Simulation summary

DFT (PBEsol) gives Au substituting for Hf in HfSiO4 (space group I41/amd) (1 in 8) a theoretical widest band gap in the vicinity of the Fermi level of 3.709 eV and a theoretical energy gap between occupied and unoccupied states of 0.050 eV. As measured, undoped HfSiO4 (amorphous) has a band gap of 6.0 eV. r2SCAN meta-GGA predicts that the (010) surface of PuNiC2 (space group Amm2) (6.8 Å film) (remark: doubtful: the cell isn't fully relaxed) has a surface energy γ of 1.95 J/m^2. HSE06 hybrid DFT gives substitutional Ni on the Pd site in NbPdSi (space group Pnma, #62) (1 in 8) a N(E) within ~0.4 eV of EF of 0.414 states/eV per atom. r2SCAN meta-GGA gives a neutral Al-on-Cu antisite in Pt3AgCu2Al2 (space group Pmmm) (32-atom cell) a N(E) within ~0.4 eV of EF of 0.265 states/eV per atom. DFT-LDA gives a WC-type hafnium monosulfide(11-20) slab (11.7 Å film) (remark: doubtful: it includes the strain energy of another functional's geometry) a surface energy γ of 2.20 J/m^2. DFT (PBEsol) predicts that InAl5Sb6 (space group P3m1, #156) has a theoretical widest band gap in the vicinity of the Fermi level of 0.830 eV and a theoretical energy gap between occupied and unoccupied states of 0.830 eV. r2SCAN meta-GGA gives TaMo3C2N2 (space group P-6m2, #187) a length of lattice vector a of 2.906 Å, a unit-cell parameter c of 11.38 Å, a ρ_calc of 10.39 g cm⁻³, a mean nearest-neighbour distance of 2.188 Å and a min. internuclear distance of 2.185 Å. optB88-vdW predicts that substitutional Ga on the In site (12-fold site) in CaZnIn5 (space group P4/mmm, #123) (1 in 20) has a N(E) within ~0.4 eV of EF of 0.441 states/eV per atom.